crystal & system & functional & remark & result \\
\hline
HBr-treated Al$_{2}$O$_{3}$(1$\bar{1}$02) (alpha phase, bare before treatment, 8.2 molecules adsorbed per nm²) & 1.22 nm² cell & r2SCAN+rVV10 & a rebuilt layer, which a real surface needn't reach; from a provisional projection & mean ICOHP of the intact back bonds to O before the modification (surface Al bonded to 1 Br of the added atoms) -5.00 eV; mean ICOHP of the intact back bonds to O after the modification (surface Al bonded to 1 Br of the added atoms) -4.34 eV \\
initially bare monoclinic WO$_{3}$ (001) surface after exchanging 0.9 O nm⁻² for 2 F apiece & 1.08 nm² cell & r2SCAN+rVV10 & from a provisional projection & mean ICOHP of the intact back bonds to O before the modification (surface W bonded to 1 F of the added atoms) -7.57 eV; mean ICOHP of the intact back bonds to O after the modification (surface W bonded to 1 F of the added atoms) -7.64 eV \\